Calculated properties

compound  case  method  remark  Pd–Te nearest-neighbour bond length for charge -1 [Å]  Pd dopant offset from the lattice site at q = -1 [Å]  Pd–Te nearest-neighbour bond length for charge -2 [Å]  Pd dopant offset from the lattice site at q = -2 [Å]
rhombohedral germanium telluride  palladium incorporated on the germanium sublattice (Pd$_{\mathrm{Ge}}$)  HSE06 hybrid DFT  this charge state isn't settled  2.74  0.10  2.78  0.13